Computed values

Within DFT-PBEsol, polar orthorhombic ZrO$_{2}$ (space group Pca2₁) ((111) film at -2% biaxial strain, single domain, axis 1 the long one and 3 along the polarization as counted from fluorite) (remark: not checked against measurements) is found to have an elastic modulus C44 of 85 GPa, an elastic modulus C55 of 94 GPa and an elastic modulus C66 of 131 GPa.

cadmium-doped HfO$_{2}$ in the polar Pca2_1 phase, Cd on 9.38% of cation sites with compensating V_O on 4.69% of O sites (stress-free, one quasi-random Hf29Cd3O61 cell, single domain, axis 1 the long one and 3 along the polarization as counted from fluorite) was studied in r2SCAN+rVV10 (remark: not checked against measurements), where its elastic modulus C44 equals 76 GPa, its elastic modulus C55 equals 59 GPa and its elastic modulus C66 equals 102 GPa.

Within DFT-PBEsol, O-deficient orthorhombic Pca2_1 ZrO$_{2}$ with uncompensated vacancies on 1.56% of the O sites ((001) film at +2% biaxial strain, Zr32O63 cell, single domain, axis 1 the long one and 3 along the polarization as counted from fluorite) (remark: not checked against measurements) is found to have an elastic modulus C44 of 77 GPa, an elastic modulus C55 of 69 GPa and an elastic modulus C66 of 100 GPa.

Within r2SCAN+rVV10, polar orthorhombic (Pca21) ZrO2 with Gd on 18.8% of the cation sites and compensating vacancies on 4.69% of the O sites (stress-free, one quasi-random Zr26Gd6O61 cell, single domain, axis 1 the long one and 3 along the polarization as counted from fluorite) (remark: not checked against measurements; the polar phase is strongly distorted; a more distorted form of the stress-free polar phase is lower; linear only in small strains) is found to have an elastic modulus C44 of 65 GPa, an elastic modulus C55 of 56 GPa and an elastic modulus C66 of 72 GPa.

Within DFT-PBEsol, Hf$_{0.5}$Zr$_{0.5}$O$_{2}$ with tungsten on 6.25% of its cation sites and charge-compensating vacancies on 3.12% of its cation sites, in the polar orthorhombic Pca2_1 phase (stress-free, one quasi-random Zr15Hf14W2O64 cell, single domain, axis 1 the long one and 3 along the polarization as counted from fluorite) (remark: not checked against measurements) is found to have an elastic modulus C44 of 79 GPa, an elastic modulus C55 of 80 GPa and an elastic modulus C66 of 116 GPa.

Within hybrid DFT (HSE06), HfO$_{2}$:Ti (Pca2₁, Ti on 9.38% of cation sites) (stress-free, one quasi-random Hf29Ti3O64 cell, single domain, axis 1 the long one and 3 along the polarization as counted from fluorite) (remark: not checked against measurements) is found to have an elastic modulus C44 of 91 GPa, an elastic modulus C55 of 68 GPa and an elastic modulus C66 of 120 GPa.

Within r2SCAN+rVV10, Si-doped, O-deficient polar orthorhombic Pca2_1 HfO$_{2}$ with Si on 3.12% of cation sites and uncompensated vacancies on 3.12% of O sites (stress-free, one quasi-random Hf31SiO62 cell, single domain, axis 1 the long one and 3 along the polarization as counted from fluorite) (remark: not checked against measurements) is found to have an elastic modulus C44 of 95 GPa, an elastic modulus C55 of 92 GPa and an elastic modulus C66 of 129 GPa.

Pca2_1 Hf$_{0.5}$Zr$_{0.5}$O$_{2}$:(Al,Ga) with 6.25% Al and 6.25% Ga on the cation sublattice and 3.12% charge-compensating V_O on the O sublattice (stress-free, one quasi-random Hf14Zr14Al2Ga2O62 cell, single domain, axis 1 the long one and 3 along the polarization as counted from fluorite) was studied in hybrid DFT (HSE06) (remark: not checked against measurements; the polar phase is strongly distorted), where its elastic modulus C44 equals 68 GPa, its elastic modulus C55 equals 44 GPa and its elastic modulus C66 equals 77 GPa.